| crystal | space group | theory | E_form [eV per atom] |
|---|---|---|---|
| PdSr₂Ba | Pnna, #52 | r2SCAN meta-GGA | -0.35 |
| In₆NiMgSr₂ | P-3m1, #164 | r2SCAN meta-GGA | -0.37 |